crystal & symmetry & theory & result \\
\hline
MoRh$_8$ & I4/mmm & MACE-MPA-0 (machine-learned potential) & elastic constant C44 179.9 GPa; highest zone-centre vibration of the computed cell 208.7 cm⁻¹; Poisson's ratio (Hill average) 0.277; longitudinal speed of sound in a polycrystal 6.300 km/s; transverse speed of sound in a polycrystal 3.497 km/s; elastic Debye temperature 477.0 K \\
W$_5$MoNi$_2$ & P$\bar{4}$m2 & PET-OMat-S (machine-learned potential) & elastic constant C44 74.28 GPa; highest zone-centre vibration of the computed cell 288.1 cm⁻¹; Poisson's ratio (Hill average) 0.323; longitudinal speed of sound in a polycrystal 5.102 km/s; transverse speed of sound in a polycrystal 2.608 km/s; elastic Debye temperature 353.7 K \\
Mg2SeTe & P3m1 & PET-MAD-S 1.6 (machine-learned potential) & elastic constant C44 10.16 GPa; Poisson's ratio (Hill average) 0.355; longitudinal speed of sound in a polycrystal 4.044 km/s; transverse speed of sound in a polycrystal 1.918 km/s; elastic Debye temperature 207.0 K \\
Fe$_2$Co & P$\bar{3}$m1 & PET-OMat-S (machine-learned potential) & elastic constant C44 77.30 GPa; Poisson's ratio (Hill average) 0.284; longitudinal speed of sound in a polycrystal 5.917 km/s; transverse speed of sound in a polycrystal 3.252 km/s; elastic Debye temperature 478.3 K \\
SrTaNO$_2$ & I4cm & MACE-MPA-0+D3(BJ) (machine-learned potential) & elastic constant C44 105.5 GPa; highest zone-centre vibration of the computed cell 926.6 cm⁻¹; Poisson's ratio (Hill average) 0.240; longitudinal speed of sound in a polycrystal 6.228 km/s; transverse speed of sound in a polycrystal 3.642 km/s; elastic Debye temperature 508.0 K \\
MnCo$_3$ & R$\bar{3}$m & MEAM (force field) & elastic constant C44 62.87 GPa; Poisson's ratio (Hill average) 0.332; longitudinal speed of sound in a polycrystal 5.743 km/s; transverse speed of sound in a polycrystal 2.877 km/s; elastic Debye temperature 430.0 K \\
Sc$_2$SiTe & R$\bar{3}$m & PET-MAD-S 1.6 (machine-learned potential) & elastic constant C44 56.60 GPa; Poisson's ratio (Hill average) 0.208; longitudinal speed of sound in a polycrystal 5.273 km/s; transverse speed of sound in a polycrystal 3.202 km/s; elastic Debye temperature 369.6 K \\
CuInSn$_2$ & P4/mmm & PET-OMat-S (machine-learned potential) & elastic constant C44 14.00 GPa; Poisson's ratio (Hill average) 0.362; longitudinal speed of sound in a polycrystal 2.965 km/s; transverse speed of sound in a polycrystal 1.379 km/s; elastic Debye temperature 161.8 K \\
SrNiGa$_3$ & I4mm & PET-OMat-S (machine-learned potential) & elastic constant C44 30.90 GPa; Poisson's ratio (Hill average) 0.306 \\
Ni$_2$Sn & P6$_3$/mmc & MACE-MPA-0 (machine-learned potential) & elastic constant C44 22.83 GPa; Poisson's ratio (Hill average) 0.396; longitudinal speed of sound in a polycrystal 4.571 km/s; transverse speed of sound in a polycrystal 1.896 km/s; elastic Debye temperature 265.1 K \\
BaNi$_2$Si & P6$_3$/mmc & SevenNet-l3i5 (machine-learned potential) & elastic constant C44 12.25 GPa; Poisson's ratio (Hill average) 0.338; longitudinal speed of sound in a polycrystal 4.316 km/s; transverse speed of sound in a polycrystal 2.135 km/s; elastic Debye temperature 262.3 K \\
CoPtPdNi & I$\bar{4}$m2 & EAM (force field) & elastic constant C44 93.77 GPa; Poisson's ratio (Hill average) 0.370; longitudinal speed of sound in a polycrystal 4.640 km/s; transverse speed of sound in a polycrystal 2.110 km/s; elastic Debye temperature 302.2 K \\
Li$_2$CdSiTe$_4$ & I$\bar{4}$2m & r²SCAN & elastic constant C44 13.33 GPa; Poisson's ratio (Hill average) 0.314; longitudinal speed of sound in a polycrystal 3.198 km/s; transverse speed of sound in a polycrystal 1.664 km/s; elastic Debye temperature 177.3 K \\
Ba$_3$YHf$_2$O$_9$ & P$\bar{3}$m1 & HSE12s & elastic constant C44 96.20 GPa; Poisson's ratio (Hill average) 0.265 \\
CaInGe & P63/mmc & SevenNet-l3i5 (machine-learned potential) & elastic constant C44 18.81 GPa; Poisson's ratio (Hill average) 0.388 \\
ZrTi$_2$Re$_8$Al & P3m1 & MACE-MPA-0 (machine-learned potential) & elastic constant C44 61.44 GPa; highest zone-centre vibration of the computed cell 230.7 cm⁻¹; energy of mixing from Ti3Re8Al and Zr3Re8Al in the P3m1 structure -5.599 meV/atom; Poisson's ratio (Hill average) 0.369; longitudinal speed of sound in a polycrystal 5.208 km/s; transverse speed of sound in a polycrystal 2.376 km/s \\